First-principles data

According to PBE, a neutral Ga vacancy (site 1 of 3) in InGa3O6 (R3) (40-atom cell) has a net spin moment of the cell of 3 μB and a largest spin moment on one atom of 0.436 μB.
At the PBE level, PbPdCa (P-62m) shows a density of states within about 0.4 eV of the Fermi level of 0.437 states/eV per atom.
At the SevenNet-l3i5 (machine-learned potential) level, the (1 1 1) surface of fluorite-type CoSi2 (Fm-3m) (12.4 Å thin film) shows a surface energy of 1.34 J/m².
According to PBEsol, TaYO4 (P2_1) has a shortest distance between two atoms of 1.963 Å.
At the PBEsol level, rutile VO2 shows a lattice constant a of 4.539 Å, a lattice constant c of 2.807 Å, a density of 4.762 g/cm³, a mean distance to the nearest neighbour of 1.907 Å and a shortest distance between two atoms of 1.907 Å. In experiments on it, a = 4.54 Å (rutile, X-ray diffraction) and the density is 4.65 g/cm³ (C4 (rutile type)).
According to LDA, Sn3S2Se4 (C2/m) has a formation energy of -0.38 eV per atom.
According to PBEsol+U, NbMn3Li2O8 (C2/m) (remark: doubtful) has a computed widest gap near the Fermi level of 0.496 eV.
At the optB88-vdW level, the (001) surface of ScInN2 (I41/amd) (9.1 Å film) (remark: doubtful: it includes the strain energy of another functional's geometry) shows a surface energy of 1.15 J/m².
At the PBE level, CdLi2Na4Cl8 (I4/mmm) (remark: doubtful) shows a hole mass (harmonic mean over directions) of 2.103 m_e.
At the PET-MAD-S 1.6 (machine-learned potential) level, the (1 0 0) surface of YB4 (P4/mbm) (14.2 Å thin film) shows a surface energy of 2.50 J/m².
According to PBEsol, the (11-20) surface of hexagonal MoP (11.3 Å thin film) has a density of states within about 0.2 eV of the Fermi level of 0.745 states/eV per atom.
At the PBE level, the (11-20) surface of Ni2Al5 (R-3m) (4.3 Å film) (remark: doubtful: the k-mesh, or the interpolation on it, may be too coarse) shows a density of states within about 0.2 eV of the Fermi level of 0.584 states/eV per atom.
According to rSCAN, CoNi2Ge6 (Immm) has a density of states within about 0.4 eV of the Fermi level of 0.345 states/eV per atom.
According to PBEsol, a substitutional C impurity at the N site (site 2 of 3) in InSc3N4 (Fmmm) (1 out of 16) (remark: doubtful) has a net spin moment of the cell of 0.185 μB and a largest spin moment on one atom of 0.070 μB.
According to LDA, MgCdZn3S5 (R3m) has a volume of 20.2 Å³ per atom.
According to rev-vdW-DF2, a substitutional Sb impurity at the Te site in 1T-IrTe2 (1 out of 18) (remark: doubtful: it includes the strain energy of another functional's geometry) has a substitution energy of 0.44 eV.
At the PBEsol level, Re2NbTaHf2 (C2/m) shows a density of 15.39 g/cm³, a mean distance to the nearest neighbour of 2.800 Å, a mean distance from Nb to its 6 nearest neighbours of 2.687 Å and a mean distance from Ta to its 6 nearest neighbours of 2.691 Å.
At the PBEsol+D3(BJ) level, a neutral Te vacancy in rock-salt SrTe (Fm-3m) (32-atom cell, Te-rich) (remark: doubtful: it includes the strain energy of another functional's geometry) shows a formation energy of 5.05 eV.
According to revPBE+D3(BJ), Cd substituting for In in zinc-blende InP (F-43m) (1 in 16) (remark: doubtful: it includes the strain energy of another functional's geometry) has a substitution energy of 1.10 eV.
At the GFN1-xTB (tight binding) level, In4PAs3 (Pm) shows a volume of 27.7 Å³ per atom.
According to PBE, the (1 1 0) surface of InSc4N5 (I4/mmm) (4.5 Å thin film) has a computed band gap of 1.01 eV.
According to SCAN, a neutral native Ba interstitial in Ba2As2Se5 (P2_1) (36-atom host supercell, chemical potentials taken from the elemental phases) (remark: doubtful: it includes the strain energy of another functional's geometry) has a formation energy of -1.63 eV.
According to vdW-DF-cx, a substitutional Ag impurity at the Ir site in cubic Laves phase Ir2Sr (1 out of 16) has a density of states within about 0.4 eV of the Fermi level of 0.832 states/eV per atom.
According to SevenNet-0 (machine-learned potential), the neutral Zn vacancy in hexagonal TiZnO3 (40-atom host supercell, chemical potentials taken from the elemental phases) has a formation energy of 4.64 eV.